TiSiC$_2$ (No. 115) was studied in MACE-MPA-0 (machine-learned potential), where its shear modulus (Hill average) equals 60.35 GPa, its Young's modulus (Hill average) equals 161.7 GPa, its elastic constant C11 equals 293.9 GPa, its elastic constant C12 equals 62.41 GPa, its elastic constant C13 equals 140.5 GPa and its elastic constant C33 equals 245.3 GPa.